* Cs₂GeSeTe in P2₁/m, (010) facet, d_slab = 6.6 Å: PBEsol computed E_g 1.57 eV
* BaIn₂Ga₂ in I4/mmm: MACE-MPA-0 (machine-learned potential) (remark: without LO-TO splitting) highest optical phonon frequency at Γ 185 1/cm
* YCuPb, (101̄0) thin film, thickness ~8 Å, Au replacing the outermost Cu atoms: r²SCAN electron work function 4.72 eV
* HfTiV₂O₈ in Cmmm, (100) facet, d_slab = 9.7 Å: BEEF-vdW electron work function 6.31 eV
* Cs2OsO2F4 in C2/m: HSE06 computed lowest direct bandgap 3.245 eV
* Ag₄Cu₅ in Cm, Pd at the Cu position (Pd_Cu) (site 2 of 5), substituted fraction x = 1/20: r²SCAN length of lattice vector a 4.014 angstrom, b-axis lattice constant 3.997 angstrom, length of lattice vector c 16.01 angstrom, avg. dopant–NN distance (13 neighbors) 2.729 angstrom, change in average atomic volume 0.744 %
* trigonal Li₂ZrF₆, (112̄0) facet, d_slab = 5.0 Å: HISS computed E_g 9.79 eV
* CaTi₂O₄ in Cmcm, Zr at the Ti position (Zr_Ti), substituted fraction x = 1/12: PBEsol substitution energy 0.01 eV